Simulation summary

Crystal; Symmetry; Case; Method; Ionization potential [eV]
Hf2ZrS4Se2; -; freestanding sheet; HSE06; 6.75
LaScO3; P-6m2; (11-20) surface, 11.9 Å film; HSE06; 5.78
vacancy-ordered double perovskite rubidium hexachlorozirconate; -; (111) slab, thickness t = 5.8 Å; r²SCAN+rVV10; 7.28
KCoCl3; -; (10-10) surface slab, ca. 12 Å thick, in the ordered crystal's own setting; r²SCAN; 5.37
MgZn2S2Te; Imm2, no. 44; (100) slab, thickness t = 10.0 Å; rev-vdW-DF2; 5.31
PtNiF2; R-3m, no. 166; (11-20) slab, thickness t = 7.0 Å; HSE06; 4.65
KLaS2 (potassium lanthanum sulfide); R-3m, no. 166; (11-20) slab, thickness t = 12.7 Å; r²SCAN+D3(BJ); 4.57
Cu2GeS3 (copper germanium sulfide); Fdd2, no. 43; (010) slab, thickness t = 5.6 Å; HSE12s; 5.98
ordered Cd0.75Zn0.25S0.25Te0.75; R3m, no. 160; (11-20) slab, thickness t = 4.4 Å; LDA; 5.79
BaBePH; P3m1, no. 156; (11-20) slab, thickness t = 13.9 Å; PBEsol; 3.77
In3Ga3S2Te4; Cm; sheet, 3 layers; r²SCAN+D3(BJ); 5.42
M-yttrium tantalate; -; (110) slab, thickness t = 4.7 Å; r²SCAN; 6.52
CaO2; Immm; (001) surface, 9.1 Å film; SCAN+rVV10; 4.09
BeZnTe2; P3m1, no. 156; (11-20) slab, thickness t = 4.1 Å; HSE12s; 6.37
Hf3TiS5Se3; Cm; sheet, 1 layer; r²SCAN+D3(BJ); 6.19
wolframite-type magnesium molybdate; -; (001) slab, thickness t = 7.3 Å; TM; 7.19